DFT results

At the r2SCAN level, Ir₃PtSi₄ (space group Pm) shows a bulk modulus of 220 GPa. At the PBE level, BiTh3N3 (space group P63mc) shows a density of 10.60 g/cm³, an energy above competing phases of 169 meV/atom, a cohesive energy of 6.66 eV/atom and a states at Fermi level of 0.16 per eV per atom.